## NiAl (space group Pm-3m), freestanding (111) thin film (t = 0.74 nm), 9 atomic layers, both faces Al-terminated, with 7.1 N atoms/nm² adsorbed in an ordered layer on the top face, 300 K, current along [10-1]
r2SCAN results
remark: not checked against measurements
ballistic conductance per width: 5.49 G₀/nm
ballistic conductance per cross-sectional area: 0.572 ×10¹⁵ S/m²
ratio to the bulk's ballistic conductance per area: 0.556
ratio to the bulk's conductivity (at the same constant relaxation time): 0.311
ratio to the clean film's ballistic conductance (along the same crystal direction): 0.595

## RuAl (space group Pm-3m), freestanding (110) thin film (t = 1.05 nm), 5 atomic layers, with 7.9 O atoms/nm² adsorbed in an ordered layer on the top face, 300 K, current along [001]
RPBE on rescaled r2SCAN geometries results
remark: not checked against measurements; functionals differ widely on its moments
ballistic conductance per width: 15.6 G₀/nm
ballistic conductance per cross-sectional area: 1.13 ×10¹⁵ S/m²
ratio to the bulk's ballistic conductance per area: 0.914
ratio to the bulk's conductivity (at the same constant relaxation time): 0.595
ratio to the clean film's ballistic conductance (along the same crystal direction): 1.01

## NbP (space group I41md), freestanding (112) thin film (t = 1.09 nm), 10 atomic layers, unlike faces with the top one Nb-terminated, 300 K, current along [1-10]
PBEsol on rescaled r2SCAN geometries results
remark: not checked against measurements; functionals differ widely on its moments
ballistic conductance per width (Fermi level shifted by -0.2 eV): 3.49 G₀/nm
ballistic conductance per width (Fermi level shifted by -0.1 eV): 3.42 G₀/nm
ballistic conductance per width (Fermi level shifted by +0.1 eV): 3.61 G₀/nm
ballistic conductance per width (Fermi level shifted by +0.2 eV): 3.78 G₀/nm

## CoAl (space group Pm-3m), freestanding (110) thin film (t = 0.8 nm), 4 atomic layers, with 8.9 H atoms/nm² adsorbed in an ordered layer on the top face, 300 K, current along [1-10]
PBEsol results
remark: not checked against measurements
ballistic conductance per width: 5.49 G₀/nm
ballistic conductance per cross-sectional area: 0.532 ×10¹⁵ S/m²
ratio to the bulk's ballistic conductance per area: 1.22
ratio to the bulk's conductivity (at the same constant relaxation time): 0.959
ratio to the clean film's ballistic conductance (along the same crystal direction): 0.952

## PtSi (space group Pnma), freestanding (100) thin film (t = 0.56 nm), 8 atomic layers, both faces Si-terminated and cut 0.96 Å above the next Pt layer, 300 K, current along [001]
RPBE on rescaled r2SCAN geometries results
remark: not checked against measurements
ballistic conductance per width: 5.02 G₀/nm
ballistic conductance per cross-sectional area: 0.685 ×10¹⁵ S/m²
ratio to the bulk's ballistic conductance per area: 1.78
ratio to the bulk's conductivity (at the same constant relaxation time): 1.34

## RhAl (space group Pm-3m), freestanding (110) thin film (t = 0.21 nm), 1 atomic layer, 300 K, current along [1-10]
RPBE on rescaled r2SCAN geometries results
remark: not checked against measurements
ballistic conductance per width: 3.21 G₀/nm
ballistic conductance per cross-sectional area: 1.16 ×10¹⁵ S/m²
ratio to the bulk's ballistic conductance per area: 2.78
ratio to the bulk's conductivity (at the same constant relaxation time): 2.52
share of the ballistic conductance in the majority spin channel: 49 %

## W (space group Im-3m), free-standing 3.02 nm thick (111) film, 33 atomic layers, 300 K, current along [10-1]
RPBE on rescaled r2SCAN geometries results
remark: not checked against measurements
ballistic conductance per width (Fermi level shifted by -0.2 eV): 19.3 G₀/nm
ballistic conductance per width (Fermi level shifted by -0.1 eV): 17.2 G₀/nm
ballistic conductance per width (Fermi level shifted by +0.1 eV): 17.5 G₀/nm
ballistic conductance per width (Fermi level shifted by +0.2 eV): 19.2 G₀/nm

## PtAl (space group P213), freestanding (100) thin film (t = 0.49 nm), 4 atomic layers, both faces Al/Pt-terminated and cut 0.92 Å above the next Al/Pt layer, 300 K, current along the less conductive in-plane <100> axis
r2SCAN results
remark: not checked against measurements
ballistic conductance per width: 3.99 G₀/nm
ballistic conductance per cross-sectional area: 0.633 ×10¹⁵ S/m²
ratio to the bulk's ballistic conductance per area: 3.13
ratio to the bulk's conductivity (at the same constant relaxation time): 4.02

## CoSi (space group P213), free-standing 0.44 nm thick (100) film, 8 atomic layers, both faces Co/Si-terminated and cut 1.32 Å above the next Co/Si layer, 300 K, current along the less conductive in-plane <100> axis
r2SCAN results
remark: not checked against measurements; magnetic here, unlike the bulk, perhaps spuriously; functionals differ widely on its moments
ballistic conductance per width: 1.08 G₀/nm
ballistic conductance per cross-sectional area: 0.190 ×10¹⁵ S/m²
ratio to the bulk's ballistic conductance per area: 2.89
ratio to the bulk's conductivity (at the same constant relaxation time): 4.57
share of the ballistic conductance in the majority spin channel: 57 %

## Mo3Si (space group Pm-3n), freestanding (100) thin film (t = 0.67 nm), 5 atomic layers, both faces Mo/Si-terminated, 300 K, current along the less conductive in-plane <100> axis
PBEsol + non-self-consistent spin-orbit coupling on rescaled r2SCAN geometries results
remark: not checked against measurements
ballistic conductance per width (Fermi level shifted by -0.2 eV): 6.00 G₀/nm
ballistic conductance per width (Fermi level shifted by -0.1 eV): 6.42 G₀/nm
ballistic conductance per width (Fermi level shifted by +0.1 eV): 6.59 G₀/nm
ballistic conductance per width (Fermi level shifted by +0.2 eV): 6.97 G₀/nm

## TiSi2 (space group Fddd), freestanding (010) thin film (t = 0.41 nm), with a the shortest axis and c the longest, 6 atomic layers, both faces Si-terminated and cut 0.72 Å above the next Ti layer, 300 K, current along [100]
RPBE on rescaled r2SCAN geometries results
remark: not checked against measurements; partly reconstructed from the ideal cut; very sensitive to the Fermi level
ballistic conductance per width (Fermi level shifted by -0.2 eV): 1.51 G₀/nm
ballistic conductance per width (Fermi level shifted by -0.1 eV): 1.34 G₀/nm
ballistic conductance per width (Fermi level shifted by +0.1 eV): 2.15 G₀/nm
ballistic conductance per width (Fermi level shifted by +0.2 eV): 2.93 G₀/nm

## CuAl2 (space group I4/mcm), freestanding (101) thin film (t = 0.37 nm), 6 atomic layers, both faces Al-terminated and cut 0.34 Å above the next Cu layer, 300 K, current along [010]
RPBE on rescaled r2SCAN geometries results
remark: not checked against measurements
ballistic conductance per width: 4.11 G₀/nm
ballistic conductance per cross-sectional area: 0.834 ×10¹⁵ S/m²
ratio to the bulk's ballistic conductance per area: 0.885
ratio to the bulk's conductivity (at the same constant relaxation time): 0.555